Calculated properties

r2SCAN+rVV10 run on O/H-Ge(110) (one H atop every surface Ge, 1.5 O per nm²), reaction O(g) → O(surface), 1.36 nm² surface cell (remark: this method missed its lab check on metals) finished: coverage-averaged reaction energy, 0 → this coverage = -5.48 eV